Computed values

An O atom (bonded to 1 In and 2 Ga at 1.86 to 2.34 Å) in amorphous InGaZnO4 (cooled at 270 K/ps) (defect-free, quenched sample 5) was studied in LAK on r2SCAN geometries (remark: such values missed their lab check; a learned potential made the glass), where its NQCC C_Q for ¹⁷O equals 4.36 MHz.